DFT results

| Crystal | Space group | Case | Functional | 4-phonon to total scattering rate ratio τ$_{4ph}$⁻¹/τ$_{tot}$⁻¹ for heat-carrying modes (phonon BTE, r2SCAN+U, 300 K) [%] | Thermal-conductivity-weighted median phonon mean free path Λ$_{50}$ at 300 K (Boltzmann transport, r2SCAN with Hubbard U) [nm] |
|---|---|---|---|---|---|
| barium nickel fluoride (BaNi$_2$F$_6$) | No. 62 | temperature: 300, grain: 20 | r2SCAN+U | 6.7 | 30.0 |
| Cu2CoSiO5 | C2/c | temperature: 300 | r2SCAN+U | 9.7 | 6.0 |